Q: What does r2SCAN+D3(BJ) give for ZrTe2 in R-3m (at 3 GPa)?
A: The density of states within about 0.2 eV of the Fermi level is 0.256 states/eV per atom and the mean Fermi velocity is 5.427 10⁵ m/s.

Q: What does hybrid DFT (HSE06) give for the strontium lithium oxide SrLiO₂ in P4/mmm (constrained to the SrAgO₂ lattice)?
A: The density of states within about 0.2 eV of the Fermi level is 0.803 states/eV per atom and the mean Fermi velocity is 2.625 10⁵ m/s.

Q: What does DFT (r2SCAN) give for PtPdZn in I4mm?
A: The density of states within about 0.2 eV of the Fermi level is 0.343 states/eV per atom, the mean Fermi velocity is 8.745 10⁵ m/s, the Drude plasma energy (mean over directions) is 7.039 eV, the Drude plasma energy (in the basal plane) is 7.276 eV, the Drude plasma energy (along c) is 6.541 eV and the resistivity times mean free path, ρλ (mean over directions) is 9.057 10⁻¹⁶ Ω m².

Task: estimate the DFT (r2SCAN) result for intermetallic TiCo₄Ag₃ in I4/mmm (remark: doubtful).
Answer: density of states within about 0.2 eV of the Fermi level 0.508 states/eV per atom, spin polarisation near the Fermi level -43.83 %, shear modulus (Hill average) 56.93 GPa, Young's modulus (Hill average) 150.2 GPa, elastic constant C11 185.0 GPa and elastic constant C12 147.7 GPa

Q: What does DFT (r2SCAN) give for V4LiCuC2 in P-6m2 (on the lattice of V4AuCuC2) (remark: doubtful: the average over energy may be far from the value at the Fermi level itself, and can even change the other way)?
A: The density of states within about 0.2 eV of the Fermi level is 0.763 states/eV per atom.

Task: estimate the hybrid DFT (HSE06) result for the titanium vanadium silicide Ti₂VSi₂ in P4/mbm (+1% [110] uniaxial strain).
Answer: density of states within about 0.2 eV of the Fermi level 0.361 states/eV per atom, energy relative to the unstrained cell 1.306 meV/atom and uniaxial stress, positive in tension 2.897 GPa

Q: What does DFT (PBEsol) give for zirconium disilicide in Cmcm (+1.5% [100] uniaxial strain)?
A: The density of states within about 0.2 eV of the Fermi level is 0.244 states/eV per atom, the energy relative to the unstrained cell is 2.292 meV/atom and the uniaxial stress, positive in tension is 2.981 GPa.

Task: estimate the DFT (r2SCAN) result for intermetallic Hf₂Mn₃Ga in R3̄m (biaxial ε_∥ = +1%, (0001) plane).
Answer: density of states within about 0.2 eV of the Fermi level 0.814 states/eV per atom, energy relative to the unstrained cell 3.360 meV/atom and mean in-plane stress, positive in tension 3.752 GPa